{"compound": "SiH2(NHtBu)2 adsorbed on bare Ta(110)", "system": "coverage 0.81 per nm², intact", "method": "r²SCAN+rVV10", "remark": "at best metastable, as a reacted form is lower in r2SCAN+rVV10", "shortest bond from adsorbate Si to surface Ta [angstrom]": 2.58, "shortest bond from adsorbate N to surface Ta [angstrom]": 2.42, "shortest bond from adsorbate H to surface Ta [angstrom]": 1.90, "largest Si-H bond length change, adsorbed minus free molecule [angstrom]": 0.160, "largest Si-N bond length change, adsorbed minus free molecule [angstrom]": 0.110, "largest C-N bond length change, adsorbed minus free molecule [angstrom]": 0.041}
{"compound": "non-crystalline GeS2", "system": "reaction Ge-S + H2 → Ge-H + H-S of one molecule with one Ge-S bond, at one 2.33 Å bond picked for a low transition state, with the attacked Ge bonded to 4 S, and the leaving S to 3 Ge at angles of 76° and 81° to the bond, at the transition state", "method": "r²SCAN+rVV10", "remark": "a learned potential made the glass; a higher saddle may lie on the way", "Bader charge on the attacked Ge atom [e]": 1.38, "Bader charge of the leaving sulfur [e]": -0.72, "Bader charge of the molecule-derived attacking H [e]": -0.17, "Bader charge of the transferred hydrogen [e]": 0.17}
{"compound": "subsurface interstitial F under the Si-terminated PtSi(011) surface", "system": "axes b < a < c, 1.3 F atoms/nm², most stable site 2.37 to 4.73 Å deep", "method": "rev-vdW-DF2", "remark": "this method missed its lab check on pure metals", "energy of absorption per F atom from HF gas, releasing ½ H2 gas (negative for exothermic uptake) [eV]": 2.12, "ΔE relative to on-surface F [eV]": 3.92}
{"compound": "Si dangling bond back-bonded to three Si atoms near the HfO2/Si(001) interface", "system": "0.7 Å into the Si from interface 2, the lower (001) face of Si against HfO2, total charge 0, reaction: among the atoms of Si-H + HCl, a step that breaks Si-H, O-H and Hf-Cl and forms Si-Cl, Hf-Cl, Hf-H and H-H", "method": "r2SCAN", "remark": "one path at one site in one model; a more direct path may be much lower; not checked against measurements", "forward barrier height [eV]": 1.48, "reverse barrier [eV]": 1.64}
{"compound": "a-In–Ga–Zn–O with cation ratio In:Ga:Zn = 2:3:1", "system": "Zn atom (bonded to 4 O; 3.03 Å from the defect) at an O vacancy holding one H (charge +1; as H on metal; the missing O was bonded to 2 In and 1 Ga; nearest metals Ga at 1.9 Å, In at 1.9 Å, In at 2.5 Å, Ga at 2.9 Å and Zn at 3.0 Å)", "method": "HSE06 on r²SCAN geometries", "remark": "such values missed their lab check; a learned potential made the glass; the sign means little, as η is near 1", "electric quadrupole interaction constant C_Q(⁶⁷Zn) [MHz]": -23.7}
{"compound": "W(NH2)2F4 + NH3 → W(NH2)3F3 + HF (gas-phase protonolysis)", "method": "PBE0-D3(BJ)//ωB97X-D3(BJ)", "remark": "the same calculation in ωB97M-V missed its lab check on transition metals' reaction enthalpies", "enthalpy change from reactants to products at 298 K [kJ/mol]": 41.5}
{"compound": "bare Cu(110)", "system": "ordered monolayer of the amine C18H39N (R-NH2 → RNH2*, R = octadecyl), 4.46 molecules per nm², 2 per cell", "method": "optB88-vdW on rev-vdW-DF2 geometries", "remark": "not checked against measurements; a thicker slab binds a little more weakly", "energy change per molecule on reaction of the gas with the uncoated surface (negative if energy is released) [eV]": -2.88}
{"compound": "Si–Si scission in Si(SiH3)F2-SiH3 (Si cluster model) by HO2⁻ in water without O–O scission", "system": "3 further explicit waters, etchant at 1 mol/L, associative path", "method": "LC-ωPBE-D3(BJ)/SMD//B3LYP-D4", "remark": "this method missed its lab check; the change with temperature is unreliable; another of the molecules may react from a side branch more easily", "log₁₀(k_TST/s⁻¹) per bond (80 °C, [etchant] = 1 M)": 2.6}
{"compound": "the aqueous oxidation of the Si-B bond of SiF3-BH3⁻ (a cluster model of boron-doped silicon) by peracetic acid", "system": "3 further explicit waters, etchant at 1 mol/L, multistep oxidation", "method": "LC-ωPBE-D3(BJ)/SMD//B3LYP-D4", "remark": "this method missed its lab check", "Gibbs free energy of the reactant complex relative to the separated reactants at 25 °C [kJ/mol]": 28.7, "ΔG(separated reactants → intermediate adduct) at 25 °C [kJ/mol]": 98.0, "relative free energy ΔG of transition state 2 (H transfer accompanying B–O formation and rupture of Si–B and O–O) at 25 °C with the separated reactants taken as zero [kJ/mol]": 131.0, "free energy of the product complex with respect to the isolated reactants at 25 °C [kJ/mol]": -425.4}
{"compound": "uncoated AlN(10-10) substrate", "system": "ordered monolayer of the thiol C7H8S (R-SH → RS* + H*, R = benzyl, H* on a surface anion), 3.24 molecules per nm², 1 per cell", "method": "rev-vdW-DF2", "remark": "this kind of calculation missed its lab check", "monolayer thickness d between the uppermost atoms of the uncoated substrate and of the molecules, neglecting H [angstrom]": 6.3}
{"compound": "bare Si(001) slab with the (2×1) reconstruction", "system": "gain peak (mostly the P-H stretch of PH2 bonded to Si) in the infrared difference spectrum (after less before, reacting groups only, field normal to the surface, 20 cm-1 line width) of the step PH3(g) → PH2* + H* (at the two atoms of one dimer (bare Si and bare C)), 2.4 nm² cell", "method": "r²SCAN+rVV10", "remark": "not checked against measurements; the product may have lower forms", "increase in infrared intensity per cell (equivalent single line of the same height) [km/mol]": 3.5}
{"compound": "germanium", "space_group": "Fd-3m", "system": "Ge-site Al at a perfect (undissociated) screw dislocation, Burgers vector 1/2⟨110⟩, line along ⟨110⟩, core structure: glide set, reconstructed with a double period, one defect per 16.1 Å of line", "method": "HSE06 on r²SCAN geometries", "remark": "not checked against measurements; an electronic state is unsure", "stable q (core site, EF 48% of the way from VBM to CBM) [e]": -1, "most stable charge state in the bulk with the Fermi level 48% of the way up the gap [e]": -1}
{"compound": "hydroxylated m-HfO2(-111) with terminal and bridging OH coverages of 2.3 and 2.3 nm⁻²", "system": "surface O atom (bonded to 3 Hf, and to Hf of the adsorbate; 1.2 Å below the adsorbate-free surface's top heavy atom) beside the adsorbed product of the step O-Hf(NEtMe)3* + O → O-Hf(NEtMe)2(NMeCHMe)* + OH (earlier: Hf(NEtMe)4 binds at O-H and loses NEtMe as HNEtMe), coverage 0.76 per nm²", "method": "r²SCAN ΔSCF on r²SCAN+rVV10 geometries", "remark": "its lab check passed, but had no case like this; the product may have lower forms", "binding energy Eb of the oxygen 1s level with respect to the vacuum level of the surface without adsorbates (calibrated to one measured line) [eV]": 535.13, "oxygen 1s core-electron binding energy shift (ΔCEBE) from the same level in the substrate [eV]": -0.07, "O 1s BE shift from the substrate line (initial-state part only) [eV]": 0.00, "ΔBE_final(O 1s) vs. substrate peak [eV]": -0.07}
{"compound": "the third intermediate in the aqueous cleavage of the Si-N bond of Si(NH2)2(OH)-NHSiH3 (a cluster model of silicon nitride) by HF", "system": "4 further explicit waters, etchant at 1 mol/L, associative path; at this point: adduct", "method": "ωB97M-V/SMD//B3LYP-D4", "Wiberg index of the scissile Si–N bond to the leaving group": 0.40, "charge of the central Si in Knizia's intrinsic atomic orbital scheme [e]": 1.80, "charge of the departing N atom in the intrinsic atomic orbital basis [e]": -0.94, "new-bond Si–F Wiberg index": 0.55}
{"compound": "sphalerite (zinc(II) sulfide)", "system": "H at an interstitial site, net spin 1 μB at charge 0 and 0 μB at charge -1", "method": "r2SCAN", "remark": "one charge is never the lowest (negative U); such values missed their lab check", "emission linewidth at 0 K for electron capture by the 0 charge state [eV]": 0.25, "free-to-bound emission linewidth at 0 K (hole capture in charge state -1) [eV]": 0.22}
{"compound": "reaction CH3OH* → CH3* + OH* on Ru(0001) precovered with 1.3 dmbd per nm²", "system": "1.59 nm² cell, dmbd: 2,3-dimethylbutadiene", "method": "r²SCAN+rVV10//rev-vdW-DF2", "remark": "not checked against measurements", "reaction energy E_rxn, non-interacting separate adsorbates [eV]": -0.98}
{"compound": "ordered Hf0.5Zr0.5O2", "space_group": "Pc", "system": "S atom occupying an O lattice site, polar orthorhombic phase, Hf and Zr in alternate (001) planes, charge +1, spin 1/2, on the O site with 2 Hf and 1 Zr at a mean 2.11 Å, about C1 symmetry, nucleus: O with 2 Hf at 2.15 to 2.25 Å and 2 Zr at 2.18 to 2.23 Å, 2.88 Å from the atom with the most spin", "method": "DD-PBE0 on HSE06 geometries", "remark": "this charge is never the stable one", "isotropic ¹⁷O hyperfine constant A_iso [MHz]": -6.50, "¹⁷O anisotropic HFCC A_aniso (A∥ = A_iso + 2A_aniso) [MHz]": -3.42, "CQ(¹⁷O) [MHz]": -1.61, "Voronoi spin population of the atom [electrons]": 0.020}
{"compound": "dicobalt hexacarbonyl tert-butylacetylene adsorbed on chlorinated rutile TiO2(110), with 2.6 terminal Cl and 2.6 bridging Cl per nm²", "system": "coverage 0.44 per nm², intact", "method": "r²SCAN+rVV10", "remark": "not checked against measurements; depends on the slab's thickness", "adsorption energy E_ads (negative = exothermic) [eV]": -1.42}
{"compound": "polar orthorhombic (Pca21) Hf0.5Zr0.5O2 with Sr on 3.12% of the cation sites and W on 3.12% of the cation sites", "system": "stress-free, one quasi-random Hf15Zr15SrWO64 cell", "method": "r²SCAN+rVV10", "mass density [g/cm^3]": 8.204, "effective IR-active phonon frequency [1/cm]": 299}
{"compound": "WC", "space_group": "P-6m2", "system": "WC-type structure, in uniaxial strain normal to (0001), lateral lattice held", "method": "r2SCAN", "remark": "not checked against measurements; approximate; only a few wavevectors were tested", "true stress at the onset of the first instability (soft phonon mode) [GPa]": 84.0, "engineering strain at which the crystal first becomes unstable in tension [%]": 12.4}
{"compound": "borosilicate glass with an atomic ratio B:Si = 4:15 (modeled as Si30B8O72)", "system": "reaction B-O + HCl → B-Cl + H-O of one molecule with one B-O bond, lowest found in a search over such bonds", "method": "r²SCAN+rVV10", "remark": "this method missed its lab check on reaction energies; the glass is a bond-switching model", "ΔEr with respect to the isolated gas molecule and the empty glass host (exothermic if < 0) [eV]": -0.41}
{"compound": "Si2CN4", "space_group": "Aea2", "system": "interstitial Cr", "method": "HSE06", "remark": "a lower state may be missing; less sure for a partly filled d or f shell; a charge may not be stable; the carriers may be the host's own; the host's gap may be too narrow; this method missed its lab check", "ε(1-/2-) − Ev [eV]": 4.34, "Ec − ε(1-/2-) [eV]": 1.45, "ε(2-/4-) − Ev [eV]": 5.66, "Ec − ε(2-/4-) [eV]": 0.12}
{"compound": "short-circuited RuAl(110)/Hf0.5Zr0.5O2(001)/RuAl(110) capacitor with a ferroelectric Pca2_1 film", "system": "8 cation planes thick, ordered alloy, CsCl-type RuAl strained to fit the film, abrupt single-domain model, polarization counted from cubic fluorite, with 1/2 F added for each outermost cation at its top interface, polarized toward the top interface", "method": "spin-polarized r²SCAN+rVV10 on geometries relaxed without spin", "remark": "not checked against measurements; includes any change in the interface's reconstruction", "energy change from the stoichiometric interface (relative to F2 at 0 K, uncorrected) [eV per F added]": -4.43}
{"compound": "amorphous In-Zn-O with In:Zn = 5:1", "system": "O atom (bonded to 3 In and 1 Zn; 2.70 Å from the defect) at an O vacancy with one H 2.8 Å away (charge -1; as H on metal; the missing O was bonded to 3 In; the metals nearest to the vacant site are In at 1.5 Å, In at 1.9 Å, In at 2.3 Å, In at 2.8 Å and In at 3.4 Å)", "method": "HSE06 on r²SCAN geometries", "remark": "such values missed their lab check; a learned potential made the glass; metals trap two of the electrons, and in HSE06 such forms are almost never as stable as charge +1", "¹⁷O QCC (C_Q) [MHz]": -2.05}